formula & symmetry & case & functional & result \\
\hline
chalcopyrite CuBS₂ & - & - & r2SCAN+rVV10 with independent particles and HSE06's gap & polarization-dependent absorption edge shift 0.24 eV; IPA optical dielectric constant 7.22; maximum theoretical power conversion efficiency (PCE) of a solar absorber layer 500 nm thick 1.7 %; absorption coefficient at 589 nm 0.00 per μm \\
Cu₂BeGeSe₄ & I4̄2m & - & r2SCAN with independent particles and HSE06's gap & polarization-dependent absorption edge shift 0.30 eV; IPA optical dielectric constant 9.14 \\
LiNbO2 & P63/mmc & gap: HSE06, wavelength: 800, thickness: 500 & r2SCAN with independent particles and HSE06's gap & polarization-dependent absorption edge shift 0.53 eV; absorption coefficient at 800 nm 0.00 per μm; maximum theoretical power conversion efficiency (PCE) of a solar absorber layer 500 nm thick 13.5 %; IPA optical dielectric constant 7.69 \\
defect chalcopyrite CdAl₂Te₄ & - & - & r2SCAN with independent particles and HSE06's gap & polarization-dependent absorption edge shift 0.17 eV; IPA optical dielectric constant 7.35; maximum theoretical power conversion efficiency (PCE) of a solar absorber layer 500 nm thick 7.1 %; absorption coefficient at 589 nm 0.00 per μm \\
NaCa₃RuO₆ & R3̄c & gap: HSE06, wavelength: 193, thickness: 500 & r2SCAN with independent particles and HSE06's gap & polarization-dependent absorption edge shift 0.08 eV; absorption coefficient at 193 nm 28.53 per μm; maximum theoretical power conversion efficiency (PCE) of a solar absorber layer 500 nm thick 5.7 %; IPA optical dielectric constant 4.61; ν_d 7.7 \\
CdZnGe2P4 & I-4 & gap: G0W0, wavelength: 589, thickness: 500 & r2SCAN+rVV10 with independent particles and G0W0's gap & polarization-dependent absorption edge shift 0.07 eV; absorption coefficient at 589 nm 1.74 per μm; maximum theoretical power conversion efficiency (PCE) of a solar absorber layer 500 nm thick 20.2 %; IPA optical dielectric constant 10.02 \\
MgSnSb2 & I-42d & gap: HSE06, wavelength: 589, thickness: 500 & r2SCAN+rVV10 with independent particles and HSE06's gap & polarization-dependent absorption edge shift 0.08 eV; absorption coefficient at 589 nm 41.41 per μm; maximum theoretical power conversion efficiency (PCE) of a solar absorber layer 500 nm thick 28.4 %; IPA optical dielectric constant 11.70 \\
MgAl2GeN4 & Pmn21 & gap: HSE06, wavelength: 589, thickness: 500 & r2SCAN with independent particles and HSE06's gap & polarization-dependent absorption edge shift 0.16 eV; absorption coefficient at 589 nm 0.00 per μm; maximum theoretical power conversion efficiency (PCE) of a solar absorber layer 500 nm thick 0.0 %; IPA optical dielectric constant 4.17; ν_d 37.7 \\
tetradymite-type Sb₂Te₂Se & - & - & r2SCAN+D4 with independent particles and HSE06's gap & polarization-dependent absorption edge shift 0.06 eV; maximum theoretical power conversion efficiency (PCE) of a solar absorber layer 500 nm thick 8.1 %; IPA optical dielectric constant 27.89; absorption coefficient at 589 nm 72.79 per μm \\
α-Cu₃V₂O₈ & P1̄ & - & r2SCAN+U with independent particles and r2SCAN+U's gap & polarization-dependent absorption edge shift 0.41 eV; IPA optical dielectric constant 5.49; absorption coefficient at 589 nm 2.62 per μm; maximum theoretical power conversion efficiency (PCE) of a solar absorber layer 50 nm thick 11.2 % \\
ZrNb₃O₆ & R3̄ & gap: HSE06, wavelength: 589, thickness: 500 & r2SCAN with independent particles and HSE06's gap & polarization-dependent absorption edge shift 0.04 eV; absorption coefficient at 589 nm 0.00 per μm; maximum theoretical power conversion efficiency (PCE) of a solar absorber layer 500 nm thick 16.1 %; IPA optical dielectric constant 7.15 \\
RaV₁₃O₁₈ & P1 & gap: own, wavelength: 227, thickness: 500 & r2SCAN+U with independent particles and r2SCAN+U's gap & polarization-dependent absorption edge shift 0.11 eV; absorption coefficient at 227 nm 20.19 per μm; maximum theoretical power conversion efficiency (PCE) of a solar absorber layer 500 nm thick 22.2 %; IPA optical dielectric constant 9.12 \\